Computed values

Q: What does r²SCAN give for O-site C with added H close to the a-SiO$_{2}$/a-InGaZnO$_{4}$ interface (distance from interface 2 into the amorphous InGaZnO$_{4}$: 2.2 Å) (remark: one site in one model; one charge is only metastable; the glass itself may hold the carrier; includes a wider rearrangement of the stack; an unsure charge correction; the same calculation in HSE06 missed its lab check)?
A: The transition level above valence band of amorphous InGaZnO4 (+3/+2) is 2.30 eV.